Formula; Symmetry; System; Method; Remark; Volume [Å³/atom]
Ag₂TeF₆; No. 148; -; LDA; doubtful: it relaxed to a cell whose proportions differ from the given one's by over 8%; 13.6
Ra₄SrO₅; No. 87; -; GGA-PBEsol; -; 21.5
Nb₂W₃Mo₄; No. 164; ε_biax = -0.5% in the (0001) plane; HSE; -; 15.9
Ni₄Au; No. 166; -; HSE; doubtful: the cell isn't fully relaxed; 13.0
Al3PO7; R3m; -; r2SCAN+D4; -; 10.1
CaPdTe; I41md; -; N12; -; 24.3
CdPb3SSeTe2; Cm; -; vdW-DF2; -; 35.7
AlGa7N8; P3m1; -; GGA-PBEsol; -; 11.3